Calculated properties

SrAuP (strontium gold phosphide) [P-6m2] by MACE-MPA-0 (machine-learned potential) => bulk modulus 64 GPa
In2Au2Sn [P-3m1] by MACE-MPA-0 (machine-learned potential) => bulk modulus 46 GPa
V-Ir-Al compound VIrAl2 [Fm-3m] by MACE-MPA-0 (machine-learned potential) => bulk modulus 165 GPa
LaYO3 [P-6m2] by MACE-MPA-0 (machine-learned potential) => bulk modulus 99 GPa
TaSc2BC [C2] by PET-OMat-S (machine-learned potential) => bulk modulus 114 GPa
Al2HgZn3Ba2Ge2 [C2] by PET-OMat-S (machine-learned potential) => bulk modulus 47 GPa
Mg6STe3Se2 [C2/m] by N12 => bulk modulus 54 GPa
CrMnAl [I4mm] by GGA-PBEsol => bulk modulus 214 GPa
Ta-Fe-Al compound TaFe4Al3 [P4/mmm] by PET-OMat-S (machine-learned potential) => bulk modulus 184 GPa
InGaAs2 (indium gallium arsenide) [P4/mmm] by MACE-MPA-0 (machine-learned potential) => bulk modulus 67 GPa
Ti6C3SO [C2] by MACE-MPA-0 (machine-learned potential) => bulk modulus 168 GPa
CdSiPAs [I212121] by PET-OMat-S+D3(BJ) (machine-learned potential) => bulk modulus 73 GPa
Cd5ZnS5Se [P2] by HSE06 hybrid DFT => bulk modulus 60 GPa
SnPt2Se6 (tin platinum selenide) [P-31m] by rev-vdW-DF2 => bulk modulus 31 GPa
BaSc2S3 (barium scandium sulfide) [P-3m1] by optB88-vdW => bulk modulus 77 GPa
Fe-Pd-Pt compound Fe12PdPt3 [Im-3m] by EAM (force field) => bulk modulus 151 GPa